{"formula": "Al3 Pd5", "sg": "#65", "xc": "mBEEF", "remark": "doubtful: it includes the strain energy of another functional's geometry", "ΔH_f [eV per atom]": -0.98}
{"formula": "Cu1 Fe1 Si1", "sg": "#63", "xc": "GAM", "remark": "doubtful: it includes the strain energy of another functional's geometry", "ΔH_f [eV per atom]": -0.33}
{"formula": "F3 K1 Pb1", "sg": "#221", "xc": "GGA-PBEsol", "ΔH_f [eV per atom]": -2.39}
{"formula": "Ca2NbIrO6", "sg": "Fm-3m", "xc": "GGA-PBEsol", "ΔH_f [eV per atom]": -2.35}
{"formula": "Ca1 Ga2 Ge1 O6", "sg": "#148", "xc": "r²SCAN", "ΔH_f [eV per atom]": -2.30}
{"formula": "SnZrO3", "sg": "Amm2", "xc": "RPA@r2SCAN", "remark": "doubtful: it includes the strain energy of another functional's geometry", "ΔH_f [eV per atom]": -2.60}
{"formula": "Ca2 O1 Po1", "sg": "#129", "xc": "GGA-PBEsol", "ΔH_f [eV per atom]": -2.21}
{"formula": "Pd5 Si2 Y2", "sg": "#123", "xc": "rev-vdW-DF2", "ΔH_f [eV per atom]": -0.95}